r2SCAN, with a core hole run on L12 Au₃Pt, element: Pt finished: mean Pt 4f7/2 binding energy with a core hole = 70.39 eV, range of the Pt 4f7/2 binding energies over the sites = 0.00 eV